Q: What does r2SCAN+rVV10 give for N2 Sr2 Y1 (R-3m)?
A: The area-averaged γ of the equilibrium crystal shape (ECS) is 0.66 J/m2, the flatness of the equilibrium crystal shape is 1.32, the crystal elongation from the Wulff construction is 1 and the formation energy at a particle size of 5 nm is -1.062 eV per atom.

Q: What does r²SCAN give for Ba1 Hf1 O6 Rb1 Ta1 (Cmcm)?
A: The area-averaged γ of the equilibrium crystal shape (ECS) is 0.37 J/m2, the Wulff area fraction of the main facet family is 73 %, the flatness of the equilibrium crystal shape is 4.95, the crystal elongation from the Wulff construction is 1.06, the Wulff shape sphericity Ψ is 0.60 and the formation energy at a particle size of 5 nm is -3.157 eV per atom.

Q: What does r²SCAN give for titanium dioxide (C2/m)?
A: The area-averaged γ of the equilibrium crystal shape (ECS) is 0.42 J/m2, the Wulff area fraction of the main facet family is 63 %, the flatness of the equilibrium crystal shape is 3.22, the crystal elongation from the Wulff construction is 1.11, the Wulff shape sphericity Ψ is 0.70 and the formation energy at a particle size of 5 nm is -3.189 eV per atom.
In the lab, TiO2 (rutile, P42/mnm) shows a mean surface energy of 2.2 J/m² (anhydrous surface).

Task: estimate the r²SCAN result for zircon-type yttrium phosphate.
Answer: area-averaged γ of the equilibrium crystal shape (ECS) 0.94 J/m2, Wulff area fraction of the main facet family 63 %, flatness of the equilibrium crystal shape 1, crystal elongation from the Wulff construction 1.79, Wulff shape sphericity Ψ 0.84 and formation energy at a particle size of 5 nm -3.200 eV per atom

Q: What does r²SCAN give for Al2 Na1 Ni4 Si2 Sr2 (P4/mmm)?
A: The area-averaged γ of the equilibrium crystal shape (ECS) is 0.50 J/m2, the Wulff area fraction of the main facet family is 68 %, the flatness of the equilibrium crystal shape is 4.11, the crystal elongation from the Wulff construction is 1, the Wulff shape sphericity Ψ is 0.67 and the formation energy at a particle size of 5 nm is -0.400 eV per atom.

Q: What does r²SCAN give for Cu2 Mo1 Ni4 Pb1 (I-4m2)?
A: The area-averaged γ of the equilibrium crystal shape (ECS) is 0.68 J/m2, the Wulff area fraction of the main facet family is 74 %, the flatness of the equilibrium crystal shape is 5.7, the crystal elongation from the Wulff construction is 1, the Wulff shape sphericity Ψ is 0.59 and the formation energy at a particle size of 5 nm is 0.167 eV per atom.

Task: estimate the r²SCAN result for MgV2Mo6S16 (Pnnm).
Answer: area-averaged γ of the equilibrium crystal shape (ECS) 0.58 J/m2, Wulff area fraction of the main facet family 57 % and flatness of the equilibrium crystal shape 3.92

Q: What does r2SCAN+rVV10 give for Cs4 Pt1 Sn9 (I4mm)?
A: The area-averaged γ of the equilibrium crystal shape (ECS) is 0.18 J/m2 and the flatness of the equilibrium crystal shape is 1.

Q: What does r²SCAN give for LaHf2NbN4 (P21/m)?
A: The area-averaged γ of the equilibrium crystal shape (ECS) is 1.34 J/m2, the Wulff area fraction of the main facet family is 56 %, the flatness of the equilibrium crystal shape is 1.05, the crystal elongation from the Wulff construction is 1.03, the Wulff shape sphericity Ψ is 0.84 and the formation energy at a particle size of 5 nm is -1.514 eV per atom.

Task: estimate the r2SCAN+rVV10 result for KCu9 (P-31m).
Answer: area-averaged γ of the equilibrium crystal shape (ECS) 0.92 J/m2, Wulff area fraction of the main facet family 46 %, flatness of the equilibrium crystal shape 2.19, crystal elongation from the Wulff construction 1, Wulff shape sphericity Ψ 0.84 and formation energy at a particle size of 5 nm 0.287 eV per atom

Task: estimate the r²SCAN result for Heusler LuPd₂Sn.
Answer: area-averaged γ of the equilibrium crystal shape (ECS) 1.18 J/m2, flatness of the equilibrium crystal shape 1, crystal elongation from the Wulff construction 1, Wulff shape sphericity Ψ 0.93 and formation energy at a particle size of 5 nm -0.714 eV per atom

Task: estimate the r2SCAN+D4 result for Bi2SeS2 (Pnma).
Answer: area-averaged γ of the equilibrium crystal shape (ECS) 0.35 J/m2, Wulff area fraction of the main facet family 38 %, flatness of the equilibrium crystal shape 1.39, crystal elongation from the Wulff construction 1.29, Wulff shape sphericity Ψ 0.86 and formation energy at a particle size of 5 nm -0.357 eV per atom